Task: estimate the PBEsol on rescaled r²SCAN geometries result for a free-standing 1.42 nm thick (110) film of NiAl (Pm-3m) (7 atomic layers, 300 K, current along [1-10]) (remark: not checked against measurements).
Answer: width-normalized ballistic conductance at ΔEF = -0.2 eV 15.4 G₀/nm, width-normalized ballistic conductance at ΔEF = -0.1 eV 15.8 G₀/nm, width-normalized ballistic conductance at ΔEF = +0.1 eV 17.7 G₀/nm and width-normalized ballistic conductance at ΔEF = +0.2 eV 17.8 G₀/nm

Q: What does r²SCAN-D4//PBE0-D3(BJ) give for the gas-phase reaction Se(tBu)2 → SeH(tBu) + Me2C=CH2 (remark: not checked against measurements)?
A: The enthalpy of activation at 298 K (one step) is 181.8 kJ/mol.

Q: What does ωB97M-V//ωB97X-D3(BJ) give for the gas-phase dissociative ionization e⁻ + GeH(OMe) → GeH⁺ + OCH3 + 2 e⁻ (remark: not checked against measurements)?
A: The minimum energy thermochemically required for the reaction at 0 K is 11.40 eV.

Q: What does r²SCAN+rVV10 give for the etch step (*N)2SiF2 + HCl(g) → (*N)SiClF2 + *NH (HCl breaking the Si-N back bond; once the site has reacted with 1 HF) on amorphous Si3N4 surface terminated with 4.3 NH2 and 4.3 NH per nm² (Si site with initial bond lengths Si-F 1.59, 1.61 Å and Si-N 1.73, 1.75 Å, breaking the 1.73 Å bond, 1.16 nm² cell) (remark: one patch of a glass that a learned potential made; one site of one small amorphous model; the surface is metastable, as it has a lower form; so low a frequency is only rough)?
A: The TS imag. freq. (lower limit) is 79 cm⁻¹.

Q: What does r²SCAN+rVV10 give for the reaction Mo(cht)(CO)3 → Mo(cht)(CO)2* + CO (Mo(cht)(CO)3 = tricarbonyl(cycloheptatriene)molybdenum) on a-Ta2O5 with a surface OH coverage of 4.7 per nm² (A = 1.27 nm² per cell) (remark: this method missed its lab check on barriers; one patch of a glass that a learned potential made; other bonds change too; the slab has a lower form)?
A: The energy barrier with respect to the adsorbed state is 1.55 eV and the apparent barrier (transition state vs. separated reactants) is 0.14 eV.

Task: estimate the a collision-limit estimate on ωB97M-V//PBE0-D3(BJ) result for the gas-phase reaction La(OtBu)3 → La(OtBu)2 + OtBu (remark: not checked against measurements).
Answer: log10 of the upper-bound first-order rate constant (s⁻¹) in the high-pressure limit at 200 °C -31.1, log10 of the upper-bound first-order rate constant (s⁻¹) in the high-pressure limit at 300 °C -22.2 and log10 of the upper-bound first-order rate constant (s⁻¹) in the high-pressure limit at 400 °C -15.9

Task: estimate the ωB97M-V//ωB97X-D3(BJ) result for the gas-phase ion-pair formation e⁻ + SiEt(NMe2)3 → SiEt(NMe2)2⁺ + NMe2⁻ + e⁻ (remark: not checked against measurements).
Answer: minimum energy thermochemically required for the reaction at 0 K 8.76 eV

Q: What does r²SCAN+rVV10 give for antipolar orthorhombic Pbca ZrO2 (coherent with the (001) plane of the polar phase at -1% biaxial strain, in its own most stable orientation) (remark: not checked against measurements)?
A: The short lattice constant of the pseudocubic cell is 5.010 angstrom, the intermediate-length cell edge in the pseudocubic setting is 5.107 angstrom and the longest pseudocubic lattice constant is 5.218 angstrom.

Q: What does DFT (PBEsol) give for the band of the symmetric Hf-Cl stretch of Cl bonded to Hf (one mode per cell) at the reacting site after the step C-H* + HfCl4 → C-HfCl3* + HCl on diamond(111) with one C–H bond at each surface C atom (in-plane cell area of 0.9 nm²) (remark: not checked against measurements; the product may have lower forms; less sure, as it couples to atoms that were held)?
A: The IIR per cell (E ⊥ surface) is 17 km/mol.

Task: estimate the LC-ωPBE-D3(BJ)/SMD//B3LYP-D4 result for Si–O bond scission in Si(CH3)2(OH)-OSi(OH)3, a molecular model of low-k organosilicate glass, via acidic hydrolysis with H3O⁺ in water (3 extra explicit H2O, [etchant] = 1 M, associative pathway) (remark: this method missed its lab check; probably too high, as the hydronium must stay beside the bond).
Answer: overall free-energy barrier ΔG‡ (25 °C, largest climb from the reactants or any earlier minimum) 102.9 kJ/mol and log10 of the pseudo-first-order Eyring rate constant per bond in s⁻¹ at 25 °C and 1 mol/L etchant -5.2

Q: What does DFT (r2SCAN) give for an O vacancy holding one H (charge 0; as H on metal; the missing O was bonded to 1 Ga and 3 Zn; nearest metals Zn at 1.7 Å, Ga at 1.8 Å, Zn at 2.0 Å, In at 3.2 Å and Ga at 3.5 Å) in amorphous phase of In-Ga-Zn-O with 3:2:1 cation stoichiometry (remark: not checked against measurements; a learned potential made the glass; this form is never the stable one in HSE06)?
A: The root-mean-square width of the entire electron spin resonance spectrum arising from indium, gallium and hydrogen hyperfine interactions is 64.7 mT, the standard deviation of the complete electron paramagnetic resonance line shape from hyperfine coupling to all indium, gallium and hydrogen nuclei but the single largest contributor is 7.4 mT and the unpaired-spin participation ratio relative to the cell size (about 170 atoms) is 0.042.

Q: What does HSE06 on r²SCAN geometries give for a Zn atom (bonded to 5 O; 3.61 Å from the defect) at an O vacancy (charge +2; the missing O was bonded to 2 Ga and 1 Zn; nearest metals Ga at 2.3 Å, Zn at 2.7 Å, Ga at 3.2 Å, Ga at 3.4 Å and Zn at 3.5 Å) in amorphous phase of In-Ga-Zn-O with 1:3:2 cation stoichiometry (remark: such values missed their lab check; a learned potential made the glass)?
A: The C_Q(⁶⁷Zn) is 5.3 MHz.

Task: estimate the scalar-relativistic CCSD(T) result for an isolated pair of neutral As and W atoms (lowest electronic state found, head-on collision, by centre-of-mass energy) (remark: not checked against measurements; lacks spin-orbit coupling, which matters here).
Answer: r_min at 1 eV 1.791 angstrom, r_min at 3 eV 1.729 angstrom, r_min at 10 eV 1.596 angstrom and r_min at 30 eV 1.401 angstrom

Q: What does r²SCAN+rVV10//rev-vdW-DF2 give for COOH(a) → CO(a) + OH(a) on the ruthenium (10-11) surface (remark: not checked against measurements)?
A: The ΔrE for separately adsorbed species is -1.09 eV.

Task: estimate the rev-vdW-DF2 result for MoN(CO)3 on β-Mo2N(001) with both Mo and N atoms in the terminating layer.
Answer: largest C-O bond length inside the adsorbate 1.36 angstrom and internal Mo-N bond length of the adsorbate 1.96 angstrom

Q: What does one-shot HSE06 on r²SCAN+rVV10 orbitals and geometries give for C2/m β-Ga2O3 as a free-standing (001) film of 2 cation layers (indices based on a 12.2 × 3.0 × 5.8 Å unit cell, bare surfaces) (remark: not checked against measurements; the film left that phase as it relaxed, and what it became depends on the search)?
A: The slab energy in excess of the bulk crystal divided by the total area of both surfaces is 0.752 J m-2 and the energy relative to the bulk β (C2/m) phase is 436.9 meV per cation.